Simulation summary

[r2SCAN] Ca8PdAu2 (space group C2/m): hyperbolic bandwidth = 0.00 eV, average interband ε₂ between 800 and 2500 nm = 27
[r2SCAN] Pd7Bi2Te2 (space group C2/m): E_f = -0.26 eV per atom
[r2SCAN] TlS2AtO8 (space group C2/m): computed VBM–CBM gap = 3.01 eV
[r2SCAN] Na2Ag2CuCl6 (space group C2/m): hole eff. mass (9° from ab-plane normal) = 1.5 mₑ, hole effective mass along b = 1.7 mₑ, hole effective mass at 9° from the a axis = 16 mₑ
[r²SCAN+rVV10] SbOF (space group P21/m): conduction-band effective mass along a = 0.49 mₑ, effective mass of electrons along the ab-plane normal = 2.5 mₑ, m_e*[010] = 4.0 mₑ
[r²SCAN+SOC] HgGe2S4 (space group I4/m): magnitude of the valence-band spin splitting = 0.00 meV, linear-in-k valence-band spin-splitting parameter = 0.00 eV Å, conduction-electron spin splitting = 0.00 meV, conduction-band spin-splitting coefficient α = 0.00 eV Å
[r²SCAN+rVV10] Cu3GaTe4 (space group Pmn21): electronic DOS at the Fermi energy = 0.55 per eV per atom
[r²SCAN+rVV10] C10H12N2O6S2 (space group P21/c): ⟨V_Bader⟩(C) = 10.4 Å^3, ⟨V_Bader⟩(H) = 3.9 Å^3, ⟨V_Bader⟩(O) = 16.9 Å^3, ⟨V_Bader⟩(N) = 12.6 Å^3, ⟨V_Bader⟩(S) = 5.1 Å^3